First-principles data

Formula; Space group; Theory; ΔHf [eV atom⁻¹]
Na2RuO4; P21/c, #14; r²SCAN; -1.47
Ta4Nb3Cr; P4/mmm, #123; r²SCAN; 0.05
SrCu2Ga2Al; Cmcm, #63; r²SCAN; -0.37
Ba6NiAg; P-31c, #163; r²SCAN; -0.04